DFT results

With r²SCAN, we obtain for H segregated at the Σ3 (111)[1-10] symmetric tilt grain boundary in fcc Rh (solute at its minimum-energy site, area per solute 0.75 nm²) a shortest H-Rh distance from the solute of 1.94 Å, a Bader charge of the H solute of -0.11 e and a Voronoi volume of the H solute of 7.3 Å³.